{"compound": "(100)-oriented HfF₄ surface", "system": "ligand transfer F* + Si(CH3)4 → CH3* + SiF(CH3)3, which hands CH3 to a top Hf atom (originally bonded to 6 F), 1.52 nm² surface cell", "method": "rev-vdW-DF2//r2SCAN+rVV10", "remark": "r2SCAN+rVV10 missed its lab check on barriers", "intrinsic activation energy (relative to the adsorbed reactant) [eV]": 1.39, "transition-state energy relative to the separated reactants [eV]": 1.00, "transition-state energy relative to the adsorbed products [eV]": 1.06, "Ea,overall (largest rise from any state to a later one, incl. desorption) [eV]": 1.39}
{"compound": "Mg/Ta co-substituted wurtzite GaN with cation-site fractions of 25% Mg and 12.5% Ta", "system": "σ = 0, single SQS configuration, Ga₃₀Mg₁₂Ta₆N₄₈", "method": "HSE06 hybrid DFT", "remark": "this method missed its lab check", "calculated E_gap (counting any defect levels) [eV]": 2.81}
{"compound": "adsorbed O₃ on Ir(111) with preadsorbed O at 9.7 atoms/nm²", "system": "surface cell area 1.03 nm²", "method": "RPBE//rev-vdW-DF2", "remark": "the same calculation in rev-vdW-DF2 missed its lab check on clean surfaces; the layer rearranges into a higher form than its reference, and a lower one may exist; it may split as it lands; the search may have missed a lower arrangement of the layer", "ΔE_ads (negative for stable adsorption) [eV]": -0.58}
{"compound": "an interstitial N2 molecule in amorphous InGaZnO4 (cooled at 3 K/ps)", "system": "charge 0, as an N2 molecule, with N bonded to no metal, and N bonded to no metal", "method": "r2SCAN meta-GGA", "remark": "a learned potential made the glass", "r(N–N) [Å]": 1.093, "ω_max of the defect (harmonic, host fixed) [cm-1]": 2395, "average Bader charge of those N atoms [e]": -0.04}
{"compound": "a-In–Ga–Zn–O with cation ratio In:Ga:Zn = 1:3:6", "system": "O atom (bonded to 1 In, 1 Ga and 2 Zn; 3.79 Å from the defect) at interstitial H (charge -1; as H on metal; nearest metals Ga at 1.6 Å, Zn at 1.9 Å, Ga at 2.5 Å, Zn at 3.2 Å and Zn at 3.5 Å)", "method": "HSE06 on r2SCAN geometries", "remark": "such values missed their lab check; a learned potential made the glass; usually not the lowest form at this charge; the sign means little, as η is near 1", "C_Q (e²qQ/h) of ¹⁷O [MHz]": -2.57}
{"compound": "zincblende BN", "system": "point defect Bᵢ, net charge +3 e", "method": "r2SCAN meta-GGA", "remark": "such values missed their lab check, which had only other elements", "B 1s binding energy shift relative to defect-free bulk in the initial-state approximation (single atom 0.0 Å from the defect centre) [eV]": 5.53, "B 1s binding-energy shift from the defect-free crystal in the initial-state approximation (average of 6 atoms 2.0 Å from the defect center) [eV]": 2.97}
{"compound": "gas-phase reaction Al(iPr-amd)(CH3)2 → Al(CH3CH(CH3)NC(CH2)NCH(CH3)CH3)(CH3) + CH4", "system": "iPr-amd: N,N'-diisopropylacetamidinate", "method": "transition-state theory on ωB97M-V//PBE0-D3(BJ) with Lindemann falloff", "remark": "this method missed its lab check on main-group rates", "lg(k/s⁻¹) at 300 °C in 100 Pa of N₂": -11.9}
{"compound": "amorphous Al2O3 with 7.2 OH per nm²", "system": "full inhibitor layer of methanesulfonic acid (bound by MeSO3H + OH* → CH3SO3* + H2O), 1.11 nm² cell, 3.6 molecules per nm²", "method": "optB88-vdW//r2SCAN+rVV10", "remark": "r2SCAN+rVV10 missed its lab check on layers' densities and losses; one patch of a glass that a learned potential made; the slab has a lower form", "mean ΔE_rxn per molecule [eV]": -1.01, "energy change on re-adsorption of the most loosely bound inhibitor molecule [eV]": -0.71}
{"compound": "bare TiN(100)", "system": "reaction Ru(tmm)(CO)3 → Ru(tmm)(CO)2* + CO* (Ru(tmm)(CO)3 = tricarbonyl(trimethylenemethane)ruthenium) at a full inhibitor layer of aniline (bound by aniline → C6H6N* + ½ H2; 4.5 per nm²), 1.78 nm² cell, gas at 10 Pa", "method": "transition-state theory on r2SCAN+rVV10", "remark": "not checked against measurements; from a constrained structure, not a true saddle; its electronic state is in doubt; the inhibitors move aside, over an unknown barrier; with estimated vibrations", "Arrhenius parameter Ea for the rate constant from the adsorbed state at 250 °C [eV]": 4.52, "log10 A (s⁻¹), reaction from the adsorbed state, 250 °C": 11.3, "decadic logarithm of the rate coefficient in s⁻¹ for reaction out of the adsorbed state at 250 °C": -32.3, "log10 of the reactive sticking coefficient at 250 °C": -46.8}
{"compound": "the gas-phase reaction OsCp2 + H2O → OsCp(OH) + CpH", "method": "transition-state theory on r2SCAN-D4//PBE0-D3(BJ)", "remark": "not checked against measurements; the saddle lies below the separated products; the barrier from the reactants' complex may be much higher", "log10 of the pseudo-first-order rate constant in s⁻¹ at 100 Pa of co-reactant and 200 °C": -16.8, "log10 of the pseudo-first-order rate constant in s⁻¹ at 100 Pa of co-reactant and 300 °C": -13.2, "log10 of the pseudo-first-order rate constant in s⁻¹ at 100 Pa of co-reactant and 400 °C": -10.7}
{"compound": "H-loss channel forming Si(NH₂)⁻ in DEA to gaseous SiH(NH₂)", "method": "CCSD(T)//ωB97X-D3(BJ)", "remark": "not checked against measurements; a ground state's spin is unsure", "0 K thermochemical threshold energy [eV]": 3.17}
{"compound": "adsorbed CH₃CH₂CH₂CH on Rh(211)", "method": "RPBE//rev-vdW-DF2", "remark": "the same calculation in rev-vdW-DF2 missed its lab check", "formation energy relative to CH₄(g) and H₂(g) [eV]": 3.31}